Computed values

Compound, Space group, Case, Functional, Remark, Result
slab of Si(110) whose top-layer atoms are each capped with one H, -, "etch step (*Si)(*SiH)Si(OH)2 + H2O(g) + NH3(g) → (*SiH)Si(OH)3 + *SiH + NH3(g) (H2O breaking the Si-Si back bond, with NH3 as the proton's relay; once the site has reacted with 1 H2O), 1.25 nm² slab model", r2SCAN+rVV10, -, zero-point vibrational energy (ZPVE) correction to the coadsorption energy of the two unreacted molecules 0.16 eV; zero-point contribution to ΔE_rxn from separated reactants to separated products -0.02 eV
bare monoclinic-phase HfO2 (-111) substrate, -, "Si atom (bonded to 3 Cl and Si, and to O of the surface) of intact adsorbed Si2Cl6, areal coverage of 0.76 per square nanometer", r2SCAN ΔSCF on r2SCAN+rVV10 geometries, "its lab check passed, but had no case like this; at best metastable, as a reacted form is lower", "Si 2p3/2 binding energy (referenced to the vacuum level of the adsorbate-free surface, calibrated to one measured line) 107.51 eV"
amorphous-phase In2O3, -, "O atom (bonded to 4 In; 3.68 Å from the defect) at interstitial H (charge -1; as a hydroxyl; nearest metals In at 2.6 Å, In at 2.7 Å, In at 2.7 Å, In at 2.7 Å and In at 2.9 Å)", r2SCAN, "such values missed their lab check; a learned potential made the glass; it may ionize in a larger cell; metals trap two of the electrons, and in HSE06 such forms are almost never as stable as charge +1; the sign means little, as η is near 1", ¹⁷O quadrupolar coupling constant C_Q -2.44 MHz; quadrupole asymmetry parameter η 0.97
rutile GeO2, P42/mnm, "Tc on Ge's site, net spin 2 μB at charge +1 and 3 μB at charge 0", HSE06, -, generalised configuration coordinate offset ΔQ between the +1 and 0 charge states 1.00 amu^½ Å; largest atomic displacement between the +1 and 0 charge states 0.07 Å
alpha-Al2O3, R-3c, "Zn on Al's site next to a vacancy of O, charge +2, spin 1/2, about C1 symmetry, nucleus: O with 4 Al at 1.86 to 1.98 Å, 5.9 Å from the atom with the most spin", r2SCAN on HSE06 geometries, in a test radical the isotropic part was over 25% off the all-electron value, ¹⁷O hyperfine coupling (A_xx + A_yy + A_zz)/3 -6.03 MHz; anisotropic part b of the ¹⁷O hyperfine interaction (A∥ = a_iso + 2b) -5.71 MHz
the reaction RhCl3* → RhCl2* + Cl* on Rh(111) precovered with 9.9 Si per nm², -, 1.01 nm² cell, optB88-vdW//rev-vdW-DF2, the same calculation in rev-vdW-DF2 missed its lab check on clean surfaces' barriers; the clean surface's value is doubtful, "transition-state destabilization relative to the clean surface, both energies referenced to the gas (positive = less stable) -1.68 eV"
"single Mg atom adsorbed at an A-type, square-microfaceted step of Ru(0001)", -, -, transition-state theory on r2SCAN+rVV10 with PBEsol's prefactor, this method missed its lab check on barriers; the program warned about an electronic state; the slab's magnetism may be an artefact, step-down hop rate per path at 25 °C 2.8e+07 s⁻¹; step-down hop rate per path at 100 °C 2.7e+08 s⁻¹; step-down hop rate per path at 250 °C 3.5e+09 s⁻¹; step-down hop rate per path at 400 °C 1.4e+10 s⁻¹
bare zinc-blende ZnS(110), -, "O atom (bonded to S and Zn of the surface; O-surface S 1.65 Å, O-surface Zn 1.99 Å) of reacted O3 (split into 3 × O (on S and Zn)), areal coverage of 0.82 per square nanometer", HSE06 ΔSCF on r2SCAN+rVV10 geometries, "its lab check passed, but had no case like this; other products may be lower", "O 1s binding energy (referenced to the vacuum level of the adsorbate-free surface, calibrated to one measured line) 536.48 eV"
molecule of O2 occupying an interstice in an amorphous oxide of In and Zn in the atomic ratio 1:1, -, -, DD-PBE0, "a learned potential made the glass; not checked against measurements, and a related check on crystals missed", standard deviation of the effective electron-electron correlation energy U over near-void sites 0.44 eV
"thermal ALD of TiSi2 on Si/Ti-terminated C54-TiSi2(131) (axes a < b < c) from TiI4, then SiH4", -, "doses: 10 Pa for 2 s then 100 Pa for 10 s, with 5 s purges", a mean-field microkinetic model on optB88-vdW//rev-vdW-DF2 (worse than guessing on published processes), "this model missed its lab check; some by-products' volatility is assumed; saturation is unsure, as dense layers rebuild the surface; no growth of TiSi2; that may be false, as this functional puts deposition too far uphill", net Si growth per cycle at 100 °C 0.00 atoms/nm²; net Ti growth per cycle at 100 °C 0.00 atoms/nm²; net Si growth per cycle at 200 °C 0.00 atoms/nm²; net Ti growth per cycle at 200 °C 0.00 atoms/nm²
acid ionization [B(C6H5O2)(OH)2](aq) ⇌ H⁺(aq) + [B(C6H4O2)(OH)2]⁻(aq), -, "ligand, in any protonation state: catecholate", ωB97M-V/SMD//B3LYP-D4 with 12 explicit outer waters, this method missed its lab check; the method's mean absolute error on like measurements is 1.6 log units, "dissociation constant (pKa, 25 °C) 1.2; Δ_rG⦵(25 °C) 6.9 kJ/mol"
Al substituting for the C atom at a dangling-bond site (three Si back bonds) near the interface between SiO2 and the polar faces of 4H-SiC, -, 0.9 Å into the 4H-SiC from its (000-1) carbon-face interface with SiO2 (interface 2), HSE06, one site in one model, "total spin magnetic moment (q = 0) 0.00 μB; nearest-neighbor distance of the Al atom, to O, charge state 0 2.089 Å; partial charge of the aluminum atom from intrinsic atomic orbitals, charge state 0 0.23 e"
wurtzite GaN with 16.7% Mg and 16.7% Hf on the cation sublattice, -, "ε = 0% (biaxial), (0001) film, Ga32Mg8Hf8N48 SQS supercell, collective wurtzite-to-wurtzite inversion via the layered-hexagonal geometry", r2SCAN, the same calculation in r2SCAN+rVV10 missed its lab check; real films switch at far lower fields, "homogeneous-switching coercive field from the path's steepest slope, forward 27.7 MV/cm; homogeneous-switching coercive field from the path's steepest slope, backward 28.0 MV/cm"
elementary step *N2H4 → 2 *NH2 on Mo(110) in the presence of 1.7 preadsorbed C6H6 species per nm², -, lateral cell area: 1.75 nm², optB88-vdW//rev-vdW-DF2, the same calculation in rev-vdW-DF2 missed its lab check on clean surfaces' barriers; any barrier to entering the layer is left out, TS energy vs. gas-phase reactant -1.20 eV
Al2Ti, "Cmmm, no. 65", "site-exchange disorder, long-range order parameter S = 0.74 (S = 1 fully ordered, S = 0 fully random), ferromagnetic starting moments", PBEsol, relaxed without spin, "electronic density of states at the Fermi energy, N(E_F) 0.61 states/(eV atom); energy per atom relative to the perfect crystal 0.104 eV/atom"
"hydroxylated anatase TiO2(001), with 4.7 terminal OH per nm²", -, "reaction OH* + AcOH → OAc* + H2O (surface group's replacement), 1.28 nm² cell", HSE06-D3(BJ)//r2SCAN+rVV10, not checked against measurements; a higher saddle may lie on the way; the saddle covers only a later part of the step; the saddle covers only part of the step, reverse activation energy from the adsorbed products 0.01 eV
bare β-Si3N4(0001), -, "intact adsorbed octafluorocyclobutane, coverage 0.67 per nm²", r2SCAN on r2SCAN+rVV10 geometries, "the surface is metastable, as it has a lower form; at best metastable, as a reacted form is lower", adsorbate-induced vacuum level shift relative to the adsorbate-free surface -0.47 eV
niobium diboride, "P6/mmm, no. 191", Ni-for-Nb substitution (Ni(Nb)), PBEsol on r2SCAN geometries, not checked against measurements, dissolution energy of Ni with elemental bulk Ni and Nb as reference states 2.07 eV
gaseous SbCl3(OMe2), -, name: trichloro(dimethyl ether)antimony, binary-encounter-Bethe (BEB) theory on G0W0 levels//ωB97X-D3(BJ), this method missed its lab check, total electron ionization (EI) cross-section maximum 22.7 Å²
uncovered (110) face of tungsten, -, "band of the symmetric W-F stretch of F bonded to two W (mixed with the W-F stretch of F bonded to Mo and W; one mode per cell) at the reacting site after the step MoF6 → MoF5* + F*, A_cell = 1.1 nm²", PBEsol, not checked against measurements; the product may have lower forms, I_IR per cell (E ⊥ surface) 1.2 km/mol
α-gallium(III) oxide, "R-3c, no. 167", interstitial Pt atom (Pt(i)), HSE06, "a lower state may be missing; spin-orbit coupling matters here, and is left out; less sure for a partly filled d or f shell; the host's gap may be too narrow; this method missed its lab check", ε(2+/0) − E_v 3.40 eV; E_c − ε(2+/0) 1.24 eV
O interstitial at SiO2/polar GaN interfaces, -, "3.0 Å into the GaN from interface 1, the Ga face, (0001), of GaN against SiO2, bonded to 4 Ga at charge +2, bonded to 3 Ga + 1 N at charge 0", HSE06, one site in one model, "total spin magnetic moment (q = 0) 0.00 μB; nearest-neighbor distance of the O atom, to N, charge state 0 1.438 Å; partial charge of the oxygen atom from intrinsic atomic orbitals, charge state 0 -0.50 e"
the gas-phase silylation RhCl(PF3)2 + SiHCl3 → Rh(SiCl3)(PF3)2 + HCl, -, -, transition-state theory with Eckart tunneling on PW6B95-D3(BJ)//ωB97X-D3(BJ), "not checked against measurements; overstated, as the saddle lies below the reactants", base-10 logarithm of the limiting high-pressure rate constant k_∞ in cm³ molecule⁻¹ s⁻¹ at 100 °C -14.4; base-10 logarithm of the limiting high-pressure rate constant k_∞ in cm³ molecule⁻¹ s⁻¹ at 200 °C -14.6; base-10 logarithm of the limiting high-pressure rate constant k_∞ in cm³ molecule⁻¹ s⁻¹ at 300 °C -14.7; base-10 logarithm of the limiting high-pressure rate constant k_∞ in cm³ molecule⁻¹ s⁻¹ at 400 °C -14.7
α-cristobalite SiO2(101) with 4.9 single silanols per nm², -, "reaction O-Zr(NMe2)3* + NH2 → O-Zr(NMe2)2(NMeCH2)* + NH3 (hydrogen abstraction by a radical; following O-H* + Zr(NMe2)4 → O-Zr(NMe2)3* + HNMe2; the grafted Zr is bonded to one O and one OH of the surface), 1.63 nm² cell", ωB97M-V//r2SCAN+rVV10, not checked against measurements; a lower path may exist; depends on whether the radical takes a hydrogen bond; the starting surface has a lower form, "activation barrier relative to the adsorbed state 0.15 eV; energy of the transition state above the separated reactants 0.12 eV; reverse activation energy from the adsorbed products 1.23 eV; E_a,overall incl. desorption (largest energy increase from any state to a later one) 0.15 eV"
m-phase ZrO2 (P21/c) containing yttrium at 9.38% and vanadium at 9.38% of all cations, -, "relaxed lattice parameters and positions (zero stress), one Zr26Y3V3O64 SQS, no configurational averaging", PBEsol, not checked against measurements; the polar phase is strongly distorted, ΔE vs. Pca2_1 -22.4 meV per formula unit
AlH(CH3)2 adsorbed on Al-terminated RuAl(100) precovered with 2.5 Me-amd per nm², -, "1.61 nm² cell, Me-amd: N,N'-dimethylacetamidinate", rev-vdW-DF2, -, net charge of the adsorbed species by Bader analysis -0.39 e; change in work function due to adsorption 0.22 eV; ω_max of the adsorbate (harmonic) 3008 1/cm
gaseous MoCl4(thf)2, -, name: tetrachlorobis(tetrahydrofuran)molybdenum, r2SCAN-D4//ωB97X-D3(BJ), not checked against measurements, vertical IP 7.04 eV; ionization energy (adiabatic) 6.99 eV; vertical electron affinity (VEA) 2.04 eV; adiabatic electron affinity EA_ad 2.52 eV; VDE of the anion 2.72 eV
Nb2N, P-31m, "interstitial F, most stable site, F next to 4 Nb and 3 N", r2SCAN, -, Bader charge on F -0.83 e; F Bader volume 7.8 Å³
hexagonal gallium(III) nitride, -, "interstitial Ir atom (Ir(i)), charge state +3", r2SCAN, -, q_Bader(N) averaged over 6 atoms 2.2 Å from the defect center -1.51 e; q_Bader(Ga) averaged over 3 atoms 2.3 Å from the defect center 1.58 e; q_Bader(Ga) averaged over 3 atoms 2.8 Å from the defect center 1.62 e; q_Bader(Ga) averaged over 3 atoms 3.8 Å from the defect center 1.62 e
a shorted capacitor of polar (Pca21) Hf0.5Zr0.5O2 (001) between W(110) electrodes, -, "8 cation planes thick, ordered alloy, bcc W strained to fit the film, abrupt single-domain model, polarization counted from cubic fluorite, with Nb in place of all the outermost cations and 1/2 O added for each outermost cation at its top interface, at the bottom electrode", LDA on r2SCAN+rVV10 geometries, the same calculation in r2SCAN+rVV10 missed its lab check; includes any change in the interface's bonding, change in the interfacial barrier E_C − E_F on ferroelectric switching (P away from minus toward the electrode) -0.45 eV
amorphous indium zinc oxide with an atomic In:Zn ratio of 2:1, -, "O atom (bonded to 3 In and 1 Zn at 1.97 to 2.37 Å), quenched sample no. 7, free of defects", r2SCAN with semicore states, such values missed their lab check; a learned potential made the glass, ¹⁷O quadrupolar coupling constant C_Q -3.65 MHz
zircon-type hafnium orthosilicate, -, "complex formed by a F-for-O substitution and a F-for-O substitution (F(O)–F(O)), charge +1, spin 1/2, about C2 symmetry, nucleus: Hf with 8 O at 2.11 to 2.27 Å, 3.66 Å from the atom with the most spin, mean of 2 alike", r2SCAN on HSE06 geometries, this charge is never the stable one; the isotropic part lacks core polarization, isotropic hyperfine coupling constant of ¹⁷⁷Hf 6.78 MHz; axial part (A∥ − A_iso)/2 of the ¹⁷⁷Hf hyperfine tensor 0.48 MHz